Computed values

1. interstitial O near the interface of monoclinic HfO2(001) on amorphous SiO2, 0.3 Å into the monoclinic HfO2 from interface 2, bonded to 2 O at charge +2, bonded to 2 Hf + 1 Si at charge -2: r2SCAN (remark: one site in one model; a metastable level in HSE06; the same calculation in HSE06 missed its lab check) transition level above valence band of monoclinic HfO2 (0/-1) 1.82 eV, transition level above valence band of monoclinic HfO2 (-1/-2) 1.55 eV